Calculated properties

- calcium hafnium platinum germanide (Ca2HfPt4Ge3) in P-4m2: r²SCAN average interband dielectric loss factor ε″ over the 800–2500 nm band 28
- Rb2Mn3O4 in C2/c: r2SCAN+U V/N 17 Å³/atom
- Y3Co2Ga3 in Cmcm: r²SCAN Y 4d PDOS at EF (states/eV/Y atom) 0.57, Co 3d PDOS at EF (states/eV/Co atom) 0.54, Ga 4s PDOS at EF (states/eV/Ga atom) 0.029, Ga 4p PDOS at EF (states/eV/Ga atom) 0.35
- triclinic GdKMo2O8: r²SCAN mean atomic spin moment of gadolinium including its induced spin density 7 μ_B
- scandium neptunium plutonium oxide (Sc2NpPuO8) in Cmmm: r2SCAN shifted to the HSE06 gap n∞ 2.21, high-frequency dielectric constant 4.88, optical constant n at 589 nm 2.32, static electronic birefringence 0.316, birefringence (λ = 589 nm) 0.434, direct optical absorption onset E_onset at 1 μm⁻¹ 2.93 eV
- intermetallic TaVRuGa in F-43m: r²SCAN Ta 5d PDOS per atom integrated over occupied states 3.9, centroid of the occupied Ta 5d PDOS (EF = 0) -3.04 eV, V 3d PDOS per atom integrated over occupied states 3.9, centroid of the occupied V 3d PDOS (EF = 0) -2.08 eV, Ru 4d PDOS per atom integrated over occupied states 7.3, centroid of the occupied Ru 4d PDOS (EF = 0) -3.07 eV
- gadolinium rhodium silicide (GdRhSi3) in I4mm: r²SCAN V/N 17 Å³/atom
- RbLiTlBi in R3m: r2SCAN+rVV10 magnitude of CQ(Bi) 170 MHz, highest nuclear quadrupole resonance frequency of bismuth 28.3 MHz
- C9H7AgN2 in P21: r2SCAN+rVV10 mean atoms-in-molecules (AIM) basin volume for Ag 23.2 Å³, mean atoms-in-molecules (AIM) basin volume for C 10.6 Å³, mean atoms-in-molecules (AIM) basin volume for N 12.3 Å³, mean atoms-in-molecules (AIM) basin volume for H 6.6 Å³
- intermetallic Sc4Ni3Ru in P4/mmm: r²SCAN electric field gradient (EFG) Vzz at ruthenium nuclei 4.93 ×10²¹ V/m², ηQ(Ru) 0.00, magnitude of CQ(Ru) 54.8 MHz, highest nuclear quadrupole resonance frequency of ruthenium 16.4 MHz
- intermetallic YbNi3Ga2 in P6/mmm: r²SCAN magnitude of the spin contribution to the ytterbium magnetic moment in the presence of SOC 0.16 μ_B, total ms (with SOC) 0.15 μB per formula unit
- N4OY5 in Immm: r²SCAN spectral position of the reflectivity minimum 660 nm, minimum reflectance of the dip 1 %